Compound, Symmetry, Case, Theory, Remark, Result
a free-standing (110) film of 10 cation layers cut from zinc blende (F-43m) AlN, -, "indexed on a 4.4 × 4.4 × 4.4 Å cell, 2×2 cell, with 5 H2O taken up on each face per 54 Å² cell", PBEsol on r2SCAN+rVV10 geometries, not checked against measurements, energy relative to the bulk wurtzite (P63mc) phase and free H2O at 0 K -200.7 meV per cation; energy of the crystal that it was cut from relative to the bulk wurtzite (P63mc) phase 44.7 meV per cation
reaction Ru(EtCp)(dmpd)* → Ru(CH3C(CH2)CC(CH2)CH3)(EtCp)* + H* on Ru(10-11), -, "dmpd: 2,4-dimethylpentadienyl", harmonic transition-state theory on RPBE//rev-vdW-DF2, "the reactant is unbound in this method, so this means little", log10 of the forward rate constant in s⁻¹ (200 °C) 7.9; log10 of the forward rate constant in s⁻¹ (300 °C) 9.0; log10 of the forward rate constant in s⁻¹ (400 °C) 9.8
β-SiC, -, "iron replacing carbon, off-site Fe (Fe_i-vacancy-like), q = +1, spin moment 1 μB per defect, n_def = 1×10²⁰ cm⁻³, carrier scattering not included", r2SCAN + T-matrix and Boltzmann transport, this method missed its lab check on dopants that give free carriers; the defect's scattering is probably a little low; leaves out scattering by the defect's spin or reorientation; may not be converged in the phonon mesh, lattice thermal conductivity at 300 K (free paths limited by boundaries to 20 nm) 26.3 W/(m K); lattice thermal conductivity at 300 K (free paths limited by boundaries to 100 nm) 50.0 W/(m K); lattice thermal conductivity at 300 K (free paths limited by boundaries to 1000 nm) 74.4 W/(m K)
NiSi2, Fm-3m, "randomly placed Ge atoms on Si sites, 5.8 per 100 lattice sites, or 9% of the Si sites, atoms at rest, averaged over directions", r2SCAN + Kubo-Greenwood on PBEsol geometries, "not checked against measurements; the extrapolation to zero broadening is over 20% unsure; may be somewhat high, as the method gives the perfect crystal a resistivity too", residual resistivity 7.6 μΩ cm; residual resistivity per defect concentration 1.3 μΩ cm per % of sites
non-crystalline SiO2 carrying 4.1 OH per nm² of surface, -, "Si atom (in a molecule with no bond to the surface; bonded to N and 3 C) of intact adsorbed SiMe3(NEt2), areal coverage of 0.69 per square nanometer", r2SCAN ΔSCF on r2SCAN+rVV10 geometries, "not checked against measurements; one small patch, and a learned potential made the glass; the surface is metastable, as it has a lower form; at best metastable, as a reacted form is lower", core-level Si 2p3/2 binding-energy shift (relative to Si bonded to N and 3 C in gaseous SiMe3(NEt2)) 0.31 eV; initial-state part of the Si 2p3/2 shift (relative to Si bonded to N and 3 C in gaseous SiMe3(NEt2)) 0.93 eV; final-state (screening) part of the Si 2p3/2 shift (relative to Si bonded to N and 3 C in gaseous SiMe3(NEt2)) -0.62 eV
gaseous RuOCl4, -, name: tetrachlorooxoruthenium, ωB97M-V without VV10//ωB97X-D3(BJ), -, dipole moment 1.05 D
Br_Te in free-standing monolayer GaTe, -, -, r2SCAN+rVV10, -, most stable charge with Fermi level in mid gap 1 e
Ca/Nb co-substituted wurtzite GaN with cation-site fractions of 33.3% Ca and 16.7% Nb, -, "fully relaxed, single Ga24Ca16Nb8N48 SQS, single domain", DFT (PBEsol), not checked against measurements; functionals disagree widely, piezoelectric constant e33 1.11 C/m²
bare Pt(111), -, "reaction MoO2Cl2 → MoO2Cl* + Cl* at a full inhibitor layer of trimethoxy(propyl)silane (bound by Si(nPr)(OMe)3 → SiC6H15O3* + ½ H2; 1.8 per nm²), 1.67 nm² cell", rev-vdW-DF2//r2SCAN+rVV10, not checked against measurements, reaction energy (from the separated reactants to the adsorbed products) -0.92 eV
dissociation of gaseous SeH(NCO)⁺ into Se(NCO) and H⁺, -, -, ωB97M-V//ωB97X-D3(BJ), not checked against measurements, dissociation energy at 0 K 7.29 eV
zircon-type HfSiO4, -, "phosphorus replacing silicon, charge 0, spin 1/2, about C2 symmetry, nucleus: O with 1 P at 1.68 Å and 2 Hf at 2.12 to 2.17 Å, 1.68 Å from the atom with the most spin, mean of 2 alike", DD-PBE0 on HSE06 geometries, this charge is never the stable one, isotropic ¹⁷O hyperfine coupling a -150 MHz; axial ¹⁷O hyperfine coupling b (A∥ = a + 2b) -27.7 MHz; quadrupole coupling eQVzz/h of ¹⁷O -4.20 MHz; net spin on the atom (in its Voronoi cell) 0.173 electrons
"amorphous SiOCN (hydrogen content 11 at.%, cell composition Si40O40N18C10H14)", -, "reaction Si-O + NH3 → Si-NH2 + H-O of one molecule with one Si-O bond, at a single typical bond 1.63 Å long, where the attacked Si has 1 Si–O, 2 Si–N and 1 Si–C bonds and the leaving O has 2 O–Si bonds 114° apart", rev-vdW-DF2 on r2SCAN+rVV10 geometries, the same calculation in r2SCAN+rVV10 missed its lab check on reaction energies; the glass is a bond-switching model, "reaction energy (from the free gas and the empty glass, negative if favourable) 1.63 eV"
amorphous InGaZnO4 capped with amorphous HfO2, -, "O atom (bonded to 2 Ga at 1.86 to 1.89 Å, 1 Hf at 2.26 Å and 1 In at 2.34 Å; 3.3 Å from the defect's centre; 2.0 Å into the amorphous InGaZnO4 from the interface) at interstitial H (charge +1; 0.4 Å into the amorphous HfO2 from the interface) in a stack", hybrid DFT (HSE06), one small model of the interface; includes a wider rearrangement of the stack, intrinsic-atomic-orbital (IAO) charge of O (ground state) -0.76 e
HfO2/SiO2/Si0.75Ge0.25(001) (channel strained to Si), -, O atom (bonded to 3 Hf at 1.97 to 2.27 Å; 3.6 Å into the amorphous HfO2 from the SiO2/HfO2 interface nearest the channel's lower face) in a stack, hybrid DFT (HSE06), one small model of the interface; the alloy is an ordered stand-in, intrinsic-atomic-orbital (IAO) charge of O (ground state) -0.74 e
MgO, Fm-3m, "N on O's site next to interstitial H, charge 0, C3v symmetry, local vibrational mode: the highest of 2, mainly a stretch of N-H", DFT (r2SCAN), -, harmonic wavenumber 3464 cm-1; harmonic wavenumber (D in place of the defect's H) 2532 cm-1; harmonic wavenumber (¹⁵N in place of ¹⁴N at the defect's N) 3456 cm-1
the aqueous equilibrium [TaO(OH)3(H2O)2] + C6H6O2 ⇌ [Ta(C6H4O2)(OH)3(H2O)] + 2 H2O, -, "ligand, in any protonation state: catecholate", ωB97M-V/SMD//B3LYP-D4 with 12 explicit outer waters, "not checked against measurements, and ωB97M-V/SMD's mean absolute error on binding constants is 1.8 log units", log10 of the equilibrium constant at 25 °C 5.1; standard Gibbs energy of reaction at 25 °C -29.1 kJ/mol
Ir(111)-(2×2) with 0.25 ML of O in fcc sites, -, "O atom (bonded to Mo) of intact adsorbed MoO2Cl2, areal coverage of 0.98 per square nanometer", r2SCAN ΔSCF on r2SCAN+rVV10 geometries, "its lab check passed, but had no case like this; a bond of the surface opens", "core-level O 1s binding energy (from the Fermi level, calibrated to one measured line) 529.71 eV"
"a 3-atom Cu cluster on bare Si(100), with buckled dimers (p(2×2))", -, unreacted with the surface, r2SCAN+rVV10, this method missed its lab check; may include a change of the surface itself; an atom lies within the surface, energy of the heaped or upright form less the flat-lying form 0.38 eV
HfZrO4, No. 65, carbon replacing zirconium, DD-RSH-CAM, the carriers may be the host's own; a charge may not be stable, transition level above valence band (+4/+1) 1.71 eV; transition level below conduction band (+4/+1) 4.74 eV
Zr, No. 194, "bound vacancy–hydrogen pair, equilibrated vacancies, P_H2 = 1 bar, provided no compound phase forms", DFT (r2SCAN), not checked against measurements, log10 of the solubility in H atoms per host atom (100 °C) -22.5; log10 of the solubility in H atoms per host atom (400 °C) -13.6; log10 of the solubility in H atoms per host atom (800 °C) -9.5
hydrogen–cesium neutral-atom pair in isolation, -, "lowest state found, referenced to the free atoms", scalar-relativistic MP2, not checked against measurements, interaction energy (0.05 Å apart) 10209.3 eV; interaction energy (0.07 Å apart) 6371.5 eV; interaction energy (0.1 Å apart) 3698.8 eV; interaction energy (0.125 Å apart) 2567.0 eV; interaction energy (0.15 Å apart) 1885.1 eV; interaction energy (0.2 Å apart) 1135.0 eV
the gas-phase dissociative ionization e⁻ + In(NMe2)2 → In(NMe2) + NMe2⁺ + 2 e⁻, -, -, B2GP-PLYP-D3(BJ)//ωB97X-D3(BJ), "not checked against measurements; a ground state's spin is unsure; the ion is taken intact, though it has a lower isomer", thermochemical threshold energy at 0 K 9.39 eV
gas-phase dissociative ionization e⁻ + GaH2(OiPr) → GaH(OiPr)⁺ + H + 2 e⁻, -, -, PBE0-D3(BJ)//ωB97X-D3(BJ), not checked against measurements, thermochemical threshold energy at 0 K 10.03 eV
N_O defect in amorphous InGaZnO4, -, "O site with initial bond lengths O–Zn = 1.92, 1.95, 2.22 Å and O–In = 2.09 Å", DFT (r2SCAN), "a learned potential made the glass; not checked against measurements, and a related check on crystals missed; one site in one model", "reaction energy of filling the O vacancy (negative if favourable) (from ½N2, charge 0 when empty and -1 when filled, Fermi level at the conduction band minimum) 0.88 eV; reaction energy of filling the O vacancy (negative if favourable) (from ½N2, charge +2 when empty and -1 when filled, Fermi level at the conduction band minimum) 0.99 eV"